DFT results

hexagonal CsHf3Te3 (cesium hafnium telluride) in P6_3/m by r²SCAN+rVV10 => cell volume per atom 33 Å³ per atom
tetragonal CaYAlO4 (calcium yttrium aluminate) in I4mm by DFT-r2SCAN => cell volume per atom 11 Å³ per atom
orthorhombic Al18AsN17 in Fmm2 by DFT-r2SCAN => cell volume per atom 11 Å³ per atom
cubic HfZr3O (hafnium zirconium oxide) in Pm-3m by r²SCAN+rVV10 => cell volume per atom 18 Å³ per atom